Simulation summary

rhombohedral RhPt [R3̄m, no. 166] by SevenNet-l3i5 (machine-learned potential) -> volume 15.0 A^3/atom
orthorhombic CaCdZn(0 1 0) [Ima2, no. 46], d_slab = 16.0 Å by RPBE+D3 -> calculated band gap Eg 0.00 eV
tetragonal Ti₂PtAu(1 1 0) [P4/mmm, no. 123], d_slab = 4.0 Å by PET-OMat-S (machine-learned potential) -> specific surface energy 1.67 J m⁻²
monoclinic AgCuGeSe₃ [Cm, no. 8] by MACE-MPA-0 (machine-learned potential) -> Voigt–Reuss–Hill shear modulus 15.26 GPa, Young's modulus (Voigt–Reuss–Hill average) 41.46 GPa
cubic Cr₂CoAl(1 1 0) [F4̄3m, no. 216], d_slab = 6.1 Å by DFT-PBE (remark: doubtful) -> N(E) within ~0.2 eV of EF 1.553 states/eV per atom
orthorhombic Fe₂CoNiB₂(1 1 0) [Fmm2, no. 42], d_slab = 7.1 Å by DFT-r2SCAN -> N(E) within ~0.2 eV of EF 0.547 states/eV per atom, near-EF spin polarization -42.03 %, largest single-site spin moment (m_max) 2.839 μ_B
orthorhombic TiV₃O₈ [Immm, no. 71] by DFT-r2SCAN (remark: doubtful: it includes the strain energy of another functional's geometry) -> ΔHf -2.77 eV per atom
Ta2NbIr [Fm-3m], (110) surface, 6.8 Å film by DFT (LDA) (remark: doubtful: it includes the strain energy of another functional's geometry) -> specific surface energy 3.05 J m⁻²
ZnSiCS, (112̄0)-oriented film, approximately 8 Å thick, indexed in the ordered unit cell, with O on the outermost S sites by DFT-PBEsol -> E_vac − E_CBM 4.07 eV
β-Si3N4 [P63/m], Ga substituting for Si, 1 in 12 by DFT-r2SCAN -> a-axis length 7.659 Å, cell length c 2.923 Å, mean distance between the dopant and its 4 nearest neighbours 1.873 Å, lattice volume change on a per-atom basis 2.341 %
orthorhombic TiSnSe₄ [Pmn2₁, no. 31], 2D slab, 1 monolayer by rev-vdW-DF2 -> work function 5.96 eV
tetragonal HfC [I4/mmm, no. 139], O_C, biaxial ε∥ = +1% on (001), doping level 1/16 by DFT-PBEsol -> N(E) within ~0.4 eV of EF 0.169 states/eV per atom
Ta3NbCr8 [P3m1] by MACE-MPA-0 (machine-learned potential) -> volume 14.0 A^3/atom
monoclinic SnSi₄C₅ [Cm, no. 8], B_C (site 5 of 5), substituted fraction x = 1/15 by GFN1-xTB (tight binding) -> calculated widest DOS gap near the Fermi level EF 1.625 eV, calculated ε(lowest unoccupied) − ε(highest occupied) 0.000 eV
orthorhombic Al₂Ga₂Sb₃Bi [Pmm2, no. 25] by PET-MAD-S 1.6 (machine-learned potential) -> bulk modulus K 48 GPa
hexagonal ScAl₂P₃ [P6̄m2, no. 187] by DFT (LDA) (remark: doubtful: the average over energy may be far from the value at the Fermi level itself, and can even change the other way) -> N(E) within ~0.4 eV of EF 0.251 states/eV per atom